Computed values

With r2SCAN+rVV10//rev-vdW-DF2, we obtain for the surface reaction Al(CH<sub>3</sub>)(ads) + H(ads) → Al(ads) + CH<sub>4</sub>(ads) on Ru(10-11) (remark: the same calculation in rev-vdW-DF2 missed its lab check; a lower path, on which other bonds change too, may exist) a barrier height from the separately adsorbed reactants of 1.82 eV.